DFT results

compound & space group & system & theory & remark & result \\
\hline
Al$_{3}$As$_{2}$Sb & #156 & - & r2SCAN+rVV10 & - & hole mass (harmonic mean over directions) 0.255 m_e \\
PI$_{3}$ (phosphorus triiodide) & #173 & - & DFT-LDA & - & hole mass (harmonic mean over directions) 1.994 m_e; shear modulus (Hill average) 14.85 GPa; Young's modulus (Hill average) 37.16 GPa; elastic constant C11 48.00 GPa; elastic constant C12 15.83 GPa \\
TiSiN$_{2}$O & #4 & - & PBE+U & doubtful & hole mass (harmonic mean over directions) 2.515 m_e \\
PbGe$_{3}$Se$_{4}$ & #6 & +3% biaxial strain in the (001) plane & r2SCAN+rVV10 & - & hole mass (harmonic mean over directions) 0.743 m_e; energy relative to the unstrained cell 10.65 meV/atom; mean in-plane stress, positive in tension 2.217 GPa \\
ordered AlAs$_{0.2}$Sb$_{0.8}$ & #160 & - & DFT (PBEsol) & - & hole mass (harmonic mean over directions) 0.180 m_e \\
Ti$_{2}$HfSiO$_{8}$ & #6 & -1.5% uniaxial strain along [010] & GLLB-SC & - & hole mass (harmonic mean over directions) 2.080 m_e \\
AlGaSc$_{2}$O$_{6}$ & #187 & -3.6% biaxial strain in the (0001) plane & PW91 & - & hole mass (harmonic mean over directions) 1.413 m_e; energy relative to the unstrained cell 32.57 meV/atom; mean in-plane stress, positive in tension -13.95 GPa \\
PbHfBa$_{2}$O$_{6}$ & #123 & - & DFT (PBE) & doubtful & hole mass (harmonic mean over directions) 1.237 m_e \\
GaAlO3 & R3c & +0.8% biaxial strain in the (0001) plane & GLLB-SC & doubtful & hole mass (harmonic mean over directions) 1.950 m_e \\
SnZrS$_{3}$Se & #156 & -0.75% biaxial strain in the (0001) plane & rev-vdW-DF2 & - & hole mass (harmonic mean over directions) 0.305 m_e \\
LaScO3 & Pmm2 & - & DFT (PBE) & doubtful & hole mass (harmonic mean over directions) 1.175 m_e \\
low quartz (silica) & - & - & r2SCAN+D4 & doubtful & hole mass (harmonic mean over directions) 3.196 m_e \\
α-germanium nitride & - & -0.75% uniaxial strain along [1-100] & DFT (PBEsol) & doubtful & hole mass (harmonic mean over directions) 1.367 m_e \\
Y$_{3}$LaO$_{6}$ & #146 & +2.4% biaxial strain in the (0001) plane & DFT (PBE) & - & hole mass (harmonic mean over directions) 2.173 m_e \\
2H-CuYO$_{2}$ & #194 & at 3 GPa & DFT (PBEsol) & doubtful & hole mass (harmonic mean over directions) 1.646 m_e \\
WMoSSe3 & P3m1 & +4.5% shear strain between [1-100] and [11-20] & DFT-LDA & - & hole mass (harmonic mean over directions) 0.921 m_e \\